Calculated properties

When Zr4SnC2P (P-6m2, #187) is calculated with DFT (r2SCAN), the average Bader charge of Zr is 1.73 e, the average Bader charge of Sn is -1.00 e, the average Bader charge of C is -2.18 e and the average Bader charge of P is -1.58 e.

We ran DFT (r2SCAN) on Y5ScIr6 (Cmmm, #65) and found that its width of the energy range where the principal components of Re ε differ in sign is 0.00 eV and its interband ε_2 averaged over 800–2500 nm is 47.

We ran DFT (r2SCAN) on Ba2GaSn2 (Amm2, #38) and found that its formation energy per atom is -0.63 eV atom⁻¹.

When Y5AlBi2 (Pbam, #55) is calculated with r2SCAN+rVV10, the yttrium 4d occupation number per atom is 2.1, the normalized first moment of the occupied Y 4d projected density of states about E_F is -1.72 eV, the aluminum 3p occupation number per atom is 2.5, the normalized first moment of the occupied Al 3p projected density of states about E_F is -1.37 eV, the bismuth 6s occupation number per atom is 1.6 and the normalized first moment of the occupied Bi 6s projected density of states about E_F is -11.47 eV.

We ran DFT (r2SCAN) on ScPtAl (Pnma) and found that its principal EFG component V_zz at the Sc site is 2.05 ×10²¹ V/m², its EFG asymmetry parameter η at the Sc site is 0.05, its modulus of the scandium nuclear quadrupole coupling e²Qq/h is 10.9 MHz, its highest zero-field quadrupole resonance frequency of the Sc nuclei is 2.34 MHz, its principal EFG component V_zz at the Al site is 1.43 ×10²¹ V/m² and its EFG asymmetry parameter η at the Al site is 0.83.

When BiRuO4 (Cmcm, #63) is calculated with DFT (r2SCAN), the principal EFG component V_zz at the Bi site is -27.1 ×10²¹ V/m², the EFG asymmetry parameter η at the Bi site is 0.06, the modulus of the bismuth nuclear quadrupole coupling e²Qq/h is 276 MHz, the highest zero-field quadrupole resonance frequency of the Bi nuclei is 46.1 MHz, the principal EFG component V_zz at the Ru site is 2.20 ×10²¹ V/m² and the EFG asymmetry parameter η at the Ru site is 0.28.

When NH4AuWSe4 (I-4) is calculated with r2SCAN+rVV10, the formation energy per atom is -0.32 eV atom⁻¹.

When Ba2BiUS6 (C2/m, #12) is calculated with r2SCAN+rVV10, the formation energy per atom is -1.71 eV atom⁻¹.

When CmIn (P4/mmm, #123) is calculated with DFT (r2SCAN), the minimum Cm–In interatomic distance is 3.35 Å.

We ran r2SCAN+rVV10 on Pb5InBr11 (C2/m, #12) and found that its average Bader charge of Pb is 1.20 e, its average Bader charge of In is 0.79 e and its average Bader charge of Br is -0.62 e.

When Tl5Se2I (I4/mcm, #140) is calculated with r2SCAN+rVV10, the shear modulus is 11.8 GPa, the modulus of elasticity is 30.5 GPa, the lateral contraction ratio ν is 0.29, the density is 8.54 g/cm³, the bulk modulus −V(∂P/∂V) is 23.9 GPa and the universal anisotropy index (5G_V/G_R + K_V/K_R − 6) is 0.34.

When SbTeAt (P3m1) is calculated with r2SCAN+rVV10, the energy separation ΔE to the next valence band is 0.85 eV.

When MnH2CPO6 (C2/m, #12) is calculated with r2SCAN+U, the effective mass of holes in the a direction is 13 mₑ.

When Sc3Co2Ni (P4/mmm, #123) is calculated with DFT (r2SCAN), the shear modulus is 62.9 GPa, the modulus of elasticity is 158 GPa, the lateral contraction ratio ν is 0.25, the density is 5.54 g/cm³, the bulk modulus −V(∂P/∂V) is 106 GPa and the universal anisotropy index (5G_V/G_R + K_V/K_R − 6) is 0.03.

When La3ScTe4 (Cmmm, #65) is calculated with r2SCAN+rVV10, the density of states at the Fermi level with spin-orbit coupling is 0.70 per eV per atom.

We ran r2SCAN+rVV10 on NaBr11 (P-1, #2) and found that its average Bader charge of Na is 0.87 e and its average Bader charge of Br is -0.08 e.

When CuC4N2H4Cl2 (C2/m, #12) is calculated with r2SCAN+rVV10, the critical temperature for antiferromagnetic order is 9.2 K, the magnetic ordering temperature in the mean-field approximation is 23 K, the Curie-Weiss temperature θ_CW is -23 K, the bandwidth of spin-wave excitations is 12 meV and the spin-wave velocity v_sw (maximum) is 7.3 km s⁻¹.

We ran DFT (r2SCAN) on LaZrGe3 (P63/mmc, #194) and found that its La 5d PDOS at E_F (states/eV/La atom) is 0.19, its La 4f PDOS at E_F (states/eV/La atom) is 0.090, its Zr 4d PDOS at E_F (states/eV/Zr atom) is 0.45, its Ge 4s PDOS at E_F (states/eV/Ge atom) is 0.017 and its Ge 4p PDOS at E_F (states/eV/Ge atom) is 0.14.

We ran r2SCAN + spin-orbit coupling on MgHgS2 (Cm) and found that its spin-splitting energy ΔE (VB) is 7 meV, its k-linear spin-splitting coefficient of the valence band is 0.32 eV Å, its spin splitting of the conduction band is 0.00 meV and its conduction-band spin-splitting coefficient α is 0.12 eV Å.

We ran DFT (r2SCAN) on YMg3Al8 (P3m1) and found that its reflection dip wavelength λ_dip is 530 nm and its reflectance at the dip is 72 %.

We ran DFT (r2SCAN) on CaSc2Ru (P4/mmm, #123) and found that its bulk elastic modulus is 58 GPa.

We ran hybrid DFT (HSE06) on Ba2YNpS6 (P21/c, #14) and found that its theoretical band gap is 1.74 eV.

When BaZnCo2F8 (P-1) is calculated with r2SCAN+U, the largest sphere-integrated spin magnetic moment is 2.58 μB.

We ran r2SCAN+rVV10 on Nb2VTe4Se2 (P3m1, #156) and found that its magnetization is 0.14 T and its spin polarization of the density of states at the Fermi level is 27 %.